Calculated properties

Compound; Space group; Case; Functional; Remark; Result
regular Si-O bond in the interfacial region of orthorhombic Hf₀.₅Zr₀.₅O₂(100) on amorphous SiO₂; -; 0.1 Å into the amorphous SiO2 from interface 2, total charge 0, reaction: among the atoms of Si-O + H2, a step that breaks Si-O and H-H and forms Zr-O, Si-H and O-H; r2SCAN meta-GGA; "one path at one site in one model; not checked against measurements"; ΔE_rxn 1.88 eV
bare (100) face of W; -; one impact of a neutral 8 eV He atom, at normal incidence, lateral offsets 1.29 Å and 1.64 Å from two W atoms at the top, surface at 0 K, at F_max on the projectile; r²SCAN+rVV10 on r²SCAN geometries; "not checked against measurements; one trajectory, not a mean"; potential energy referenced to the undisturbed surface and a distant projectile 3.85 eV
α-cristobalite SiO₂(101) with a single-silanol surface concentration of 4.9 × 10¹⁴ cm⁻²; -; "reaction O-SiH3* + OH → O-SiH2* + H2O (hydrogen abstraction by a radical; following O-H* + SiH3(NiPr2) → O-SiH3* + HNiPr2; the grafted Si is bonded to one O of the surface), cell area 1.63 nm²"; rev-vdW-DF2//r²SCAN+rVV10; "not checked against measurements; no saddle was found"; overall ΔE‡ including the desorption step (greatest rise from any state to any that follows it) 0.59 eV
clean AlSb (110); -; reaction InCH3(g) → InCH3* (adsorption of a growth species), 1.61 nm² supercell; ωB97M-V//r²SCAN+rVV10; not checked against measurements; adsorption energy E_ads (negative if bound) -1.70 eV
P interstitial in a-W₄N; -; relaxation started from the biggest holes in the network, averaged over sites; RPBE on r²SCAN geometries; "not checked against measurements; a learned potential made the glass"; solution energy referenced to bulk P -0.63 eV
wurtzite AlN; P63mc; Ca on Al's site next to S on N's site, charge +1, spin 1/2, about Cs symmetry, nucleus: Ca with 4 N at 2.16 to 2.47 Å and 1 S at 2.47 Å, part of the defect, 2.18 Å from the atom with the most spin; PBEsol on HSE06 geometries; -; "⁴³Ca nuclear quadrupole coupling constant 3.38 MHz; N↑ − N↓ in the atom's Voronoi cell 0.045 electrons"
amorphous In-Ga-Zn oxide (In:Ga:Zn = 4:1:1); -; O atom (bonded to 2 In and 1 Zn at 2.01 to 2.06 Å), defect-free, quenched sample 6; HSE06 on r²SCAN geometries; "such values missed their lab check; a learned potential made the glass; the sign means little, as η is near 1"; ¹⁷O quadrupole coupling constant (C_Q) -6.03 MHz
clean InP (110); -; reaction Sb2(g) → Sb2* (adsorption of a growth species), 1.47 nm² supercell; RPBE//r²SCAN+rVV10; not checked against measurements; adsorption energy E_ads (negative if bound) -0.92 eV